Simulation summary

Q: What does r²SCAN+D3(BJ)-ATM give for Hf3S3Se2Te (P3m1)?
A: The atomic volume is 24.8 Å3/atom.

Task: estimate the PBEsol result for BaAu2Sn (R-3m).
Answer: minimum optical phonon frequency ω_min at the Γ point (imaginary modes negative) 58.09 cm^-1

Q: What does HSE06 give for tetragonal Zr2ScMgN (P4/mmm)?
A: The formation enthalpy is -0.82 eV atom⁻¹.

Q: What does AM05 give for rhombohedral Au3O2 (R-3m)?
A: The electronic density of states near the Fermi level (within about 0.4 eV) is 0.440 states/eV per atom.

Q: What does PBEsol give for MgCoSb (F-43m)?
A: The atomic volume is 17.8 Å3/atom.

Task: estimate the rev-vdW-DF2 result for tetragonal Zn5S4Te (I-4m2).
Answer: single-crystal elastic constant C13 53.40 GPa, single-crystal elastic constant C33 85.90 GPa, single-crystal elastic constant C44 37.11 GPa, Hill-averaged Poisson ratio 0.311, polycrystalline P-wave velocity 4.819 km s⁻¹ and S-wave velocity of the polycrystalline material 2.523 km s⁻¹

Task: estimate the HSE06+D3(BJ) result for monoclinic Sb4Se4I3Cl (Cm).
Answer: m_e* 0.29 m_e

Task: estimate the r²SCAN+rVV10 result for monoclinic WF3 (C2/m) (remark: without LO-TO splitting).
Answer: top zone-centre optical mode 607 cm^-1